First-principles data

C₁₄H₃₀Cl₂N₄O₈ [P1, triclinic], at p = 2 GPa | r2SCAN+D3(BJ) | calculated bandgap energy: 5.42 eV